We ran PBEsol on cubic RhCo (Pm-3m, no. 221) (remark: doubtful: it includes the strain energy of another functional's geometry) and found that its structural energy difference relative to the P-6m2 form is 145.4 meV/atom.
When hexagonal YAgO2 (P-6m2, no. 187) (starting from the P3m1 structure) is calculated with PBE, the structural energy difference relative to the P-6m2 form is 0.18 meV/atom.
When rhombohedral TiCo (R-3m, no. 166) is calculated with MACE-MPA-0 (machine-learned potential), the structural energy difference relative to the P-6m2 form is -16.46 meV/atom.
When InGaS2 (I4/mcm) (started as P4/ncc) is calculated with LDA (remark: doubtful: it includes the strain energy of another functional's geometry), the structural energy difference relative to the P-6m2 form is -20.59 meV/atom.